formula	symmetry	case	method	remark	result
Ce₂YO₃	P-3m1, trigonal	-	DFT (r2SCAN)	doubtful	density of states within about 0.4 eV of the Fermi energy 1.116 states/eV per atom
TaSi₂	P3₂12, trigonal	arsenic substitutional on silicon (AsSi), on 1 of 18 sublattice sites	DFT-PBE	doubtful: it includes the strain energy of another functional's geometry	substitution energy 0.65 eV
SnGeSSe	Pmc21	sheet, 1 layer	rev-vdW-DF2	doubtful	EA 4.01 eV
Ga5As3Sb2	Cm	-	DFT-PBE	-	formation energy per atom -0.26 eV per atom